4H-zinc monosulfide, (11-20) surface, 9.5 Å thick film
functional: r2SCAN
valence band maximum below the vacuum level: 6.4 eV
experiment: ZnS (phase not stated): ionisation energy 7.5 eV

trigonal Al2GaP3 in P3m1, (11-20) surface, 7.7 Å thick film
functional: r2SCAN
valence band maximum below the vacuum level: 5.9 eV

indium(II) sulfide (InS), freestanding sheet
functional: HSE06
valence band maximum below the vacuum level: 6.9 eV

tetragonal bismuth oxyselenide (Bi2O2Se) in I4/mmm, (101) surface, 7.5 Å thick film
functional: HSE06@PBE
valence band maximum below the vacuum level: 5.4 eV
experiment: Bi2O2Se (I4/mmm): ionisation energy 5.1 eV (n-type, valence band level)

tetragonal ZnBaPF in P4/nmm, (100) surface, 8.3 Å thick film
functional: r2SCAN
valence band maximum below the vacuum level: 3.9 eV

rock-salt NaCl in Fm-3m, (110) surface, 15.8 Å thick film
functional: PBEsol
valence band maximum below the vacuum level: 6.2 eV
experiment: NaCl (Fm-3m): ionisation energy 9 eV

ferroelectric LiNbO3 in R3c, (11-20) surface, 7.7 Å film
functional: PBE
valence band maximum below the vacuum level: 7.3 eV

ordered Cd0.25Zn0.75S, (11-20)-cut slab, with a thickness of about 8 Å, orientation given in the ordered crystal's own axes
functional: PBE+D3
valence band maximum below the vacuum level: 6.2 eV

beta-trigermanium tetranitride in P63/m, (0001) surface, 6.2 Å thick film
functional: PBE+D3
valence band maximum below the vacuum level: 6.0 eV

Bi6Se2STe6, freestanding sheet
functional: HSE06@PBE
valence band maximum below the vacuum level: 5.7 eV

chalcopyrite cadmium germanium diarsenide in I-42d, (110) surface, 8.6 Å thick film
functional: BLYP
valence band maximum below the vacuum level: 4.7 eV

monoclinic ordered Si0.5Ge0.5 in C2/c, (001) surface, slab thickness 5.6 Å, H-passivated
functional: PBEsol
valence band maximum below the vacuum level: 5.3 eV